crystal & case & theory & result \\
\hline
antipolar orthorhombic (Pbca) HfO2 with Y on 12.5% of the cation sites and compensating vacancies on 3.12% of the O sites, with the dopants filling adjacent cation planes in turn, normal to the polar phase's b axis & stress-free, Hf28Y4O62 cell & r2SCAN+rVV10 & effective coordination number of yttrium 6.4; mean bond length around Y 2.262 Å; effective coordination number of hafnium 6.6; mean bond length around Hf 2.129 Å; effective coordination number of oxygen 3.4; mean bond length around O 2.138 Å \\
monoclinic (P21/c) Hf0.5Zr0.5O2 with Y on 12.5% of the cation sites and Mo on 6.25% of the cation sites & stress-free, one quasi-random Hf13Zr13Y4Mo2O64 cell & r2SCAN+rVV10 & effective coordination number of yttrium 6.7; mean bond length around Y 2.254 Å; effective coordination number of hafnium 6.7; mean bond length around Hf 2.129 Å; effective coordination number of zirconium 6.6; mean bond length around Zr 2.139 Å \\
antipolar o-ZrO$_{2}$ (Pbca) with 12.5% Y cation substitution compensated by 3.12% vacancies on the O sublattice & in-plane cell vectors of the polar phase's (111) plane scaled by +2% biaxial strain, own orientation of lowest energy, one special quasi-random Zr$_{28}$Y$_{4}$O$_{62}$ cell & r2SCAN+rVV10 & effective coordination number of yttrium 6.7; mean bond length around Y 2.301 Å; effective coordination number of zirconium 6.5; mean bond length around Zr 2.151 Å; effective coordination number of oxygen 3.4; mean bond length around O 2.163 Å \\